[ωB97M-V/SMD//B3LYP-D4 with no outer waters] [Cu(H2PO4)3(H2O)2]⁻(aq), square pyramidal, doublet, ligand bound by 3 phosphoryl O, protonated at phosphoryl O ×6; ligand, in any protonation state: phosphate: intrinsic atomic orbital charge on Cu = 1.45 e, mean intrinsic atomic orbital charge per H2PO4 ligand = -0.85 e, mean intrinsic atomic orbital charge per water ligand = 0.05 e, intrinsic atomic orbital charge on the most positive H = 0.437 e, spin population on Cu = 0.78